SevenNet-l3i5 (machine-learned potential) predicts that Ge3Si5 (space group Cm) (at 4 GPa) has a volume of 20.6 Å³/atom.